| Compound | Symmetry | Case | Functional | Remark | Formation energy [eV] |
|---|---|---|---|---|---|
| trigonal ordered In₀.₇₅Ga₀.₂₅Se | P3m1, no. 156 | neutral Ga vacancy defect (site 2 of 2), supercell size: 48 atoms, reference: pure elements | PBE+D3(BJ) | - | 2.06 |
| tetragonal ordered Si₀.₁₂₅Ge₀.₈₇₅ | P-42m, no. 111 | neutral Si vacancy defect, biaxially strained by -1.5% in the (001) plane, supercell of 32 atoms, germanium-rich | DFT-PBE | - | 2.33 |
| NbAs2 | I4/mmm | neutral As-on-Nb antisite, 27-atom cell, Nb-rich | DFT-PBE | doubtful: it includes the strain energy of another functional's geometry | 4.26 |
| trigonal WMoSe₃Te | P3m1, no. 156 | neutral Te on the Se site (site 3 of 3), supercell size: 24 atoms, reference: pure elements | PBE+D3(BJ) | - | 0.67 |
| TaMoSe2Te2 | P-6m2 | neutral Te interstitial, 24-atom cell, from the pure elements | vdW-DF-C09 | doubtful: it includes the strain energy of another functional's geometry | 3.22 |
| hexagonal ordered MoSe₀.₅Te₁.₅ | P-6m2, no. 187 | neutral Mo vacancy defect (site 1 of 3), supercell size: 36 atoms, reference: pure elements | rev-vdW-DF2 | - | 3.23 |
| monoclinic ordered Sn₀.₃Ge₀.₃Si₀.₄ | Cm, no. 8 | neutral Sn on the Ge site (next to 1 Si and 3 Sn), supercell size: 30 atoms, reference: pure elements | DFT (r2SCAN) | doubtful: it includes the strain energy of another functional's geometry | 0.54 |
| orthorhombic In₃GaPSb₃ | Pmm2, no. 25 | neutral Sb vacancy defect (site 1 of 3), supercell size: 32 atoms, reference: pure elements | MACE-MPA-0 (machine-learned potential) | - | 1.68 |
| rhombohedral InGa₂AlO₆ | R3, no. 146 | neutral Ga on the Al site, supercell size: 40 atoms, reference: pure elements | DFT-PBE | - | 3.00 |
| Mg4ZrTiO8 | C2/m | neutral O vacancy (next to 3 Mg and 1 Ti), 28-atom cell, from the pure elements | DFT-PBEsol | - | 6.34 |
| monoclinic ZnN₂H₄Se | P2₁, no. 4 | neutral Zn on the Se site, supercell size: 32 atoms, reference: pure elements | DFT (r2SCAN) | doubtful: it includes the strain energy of another functional's geometry | 4.74 |
| monoclinic In₂AlPAs₂ | Cm, no. 8 | neutral In vacancy defect, supercell size: 30 atoms, reference: pure elements | DFT-PBEsol | doubtful | 3.47 |